Simulation summary

crystal  space group  method  orbital moments (spins along b, Fe) [μB]  orbital moments (spins along a, Fe) [μB]
Ti₃FeNi₂ intermetallic  Cmmm, orthorhombic  r²SCAN + SOC  0.030  0.026